Calculated properties

Crystal; Space group; Method; Result
YAgS2; P-421m; PET-MAD-S 1.6 (machine-learned potential); "elastic stiffness constant C44 30.98 GPa; ν_VRH 0.297; polycrystalline longitudinal sound velocity 4.816 km/s; vt (polycrystal) 2.589 km/s; θD^el 307.5 K"
ordered GeS₀.₈Te₀.₂; R-3m; PET-OMat-S (machine-learned potential); "elastic stiffness constant C44 49.88 GPa; ν_VRH 0.249; polycrystalline longitudinal sound velocity 4.632 km/s; vt (polycrystal) 2.680 km/s; θD^el 318.9 K"
LaMgAuAg; R3m; MACE-MPA-0 (machine-learned potential); "elastic stiffness constant C44 28.45 GPa; ν_VRH 0.327; polycrystalline longitudinal sound velocity 3.365 km/s; vt (polycrystal) 1.706 km/s; θD^el 197.0 K"
RbRhO₂; R-3m; SevenNet-0 (machine-learned potential); "elastic stiffness constant C44 27.79 GPa; ν_VRH 0.319; polycrystalline longitudinal sound velocity 4.829 km/s; vt (polycrystal) 2.490 km/s; θD^el 341.5 K"
ZrCu₂Ga; Fm-3m; PET-OMAD-S (machine-learned potential); "elastic stiffness constant C44 38.12 GPa; ν_VRH 0.406; polycrystalline longitudinal sound velocity 4.435 km/s; vt (polycrystal) 1.767 km/s; θD^el 244.3 K"
ordered Mg₀.₄Zn₀.₆O; I-4m2; rigid-ion Morse (force field); "elastic stiffness constant C44 63.63 GPa; ν_VRH 0.385; polycrystalline longitudinal sound velocity 6.366 km/s; vt (polycrystal) 2.756 km/s; θD^el 406.6 K"
Hf2InN; R3m; PET-OMAD-S (machine-learned potential); "elastic stiffness constant C44 72.02 GPa; ν_VRH 0.281; polycrystalline longitudinal sound velocity 4.382 km/s; vt (polycrystal) 2.419 km/s; θD^el 315.5 K"
InGa₂Sb₃; I-4m2; PET-MAD-S 1.6+D3(BJ) (machine-learned potential); "elastic stiffness constant C44 33.80 GPa; ν_VRH 0.273; Vickers hardness (empirical model) 3.842 GPa; polycrystalline longitudinal sound velocity 3.800 km/s; vt (polycrystal) 2.123 km/s; θD^el 225.5 K"
SrPdNi₄; P-6m2; PET-OMat-S (machine-learned potential); "elastic stiffness constant C44 57.86 GPa; ν_VRH 0.295; polycrystalline longitudinal sound velocity 4.801 km/s; vt (polycrystal) 2.587 km/s; θD^el 345.4 K"
PdCu₂Al; P4/mmm; PET-OMAD-S (machine-learned potential); "elastic stiffness constant C44 83.91 GPa; ν_VRH 0.329"
Mg₃Cu₂; P-3m1; PET-MAD-S 1.6 (machine-learned potential); "elastic stiffness constant C44 31.54 GPa; ν_VRH 0.317; polycrystalline longitudinal sound velocity 4.908 km/s; vt (polycrystal) 2.538 km/s; θD^el 323.3 K"
SrAlB2O6; R-3; MACE-MPA-0 (machine-learned potential); "elastic stiffness constant C44 26.27 GPa; ν_VRH 0.331; polycrystalline longitudinal sound velocity 6.592 km/s; vt (polycrystal) 3.315 km/s; θD^el 490.8 K"